Computed values

Compound	Case	Functional	Remark	Solution energy (taking up bixbyite Lu2O3 and giving off monoclinic ZrO2) [eV per Lu]	Change on doping in the vacuum-level step (face near the dopants minus far face) [eV]
slab model of the monoclinic ZrO₂ (001) surface (P21/c, free-standing, 6 cation layers)	2×1 cell, bare, 2 Lu on Zr sites and 1 O vacancy per 54 Å² cell, dopants in the outermost cation layer	r²SCAN on r²SCAN+rVV10 geometries	not checked against measurements	0.175	-0.89